Simulation summary

a free-standing (110) film of 8 cation layers cut from polar orthorhombic (Pca21) HfO2, polar axis c, at -3% biaxial strain, bare | r²SCAN+rVV10 (remark: not checked against measurements; it may have no barrier to the lower form; only metastable) | average bond length of 2-fold coordinated surface O: 2.01 angstrom | average Bader charge of surface O_2c: -1.27 e | average bond length of 3-fold coordinated surface O: 2.07 angstrom | average Bader charge of surface O_3c: -1.30 e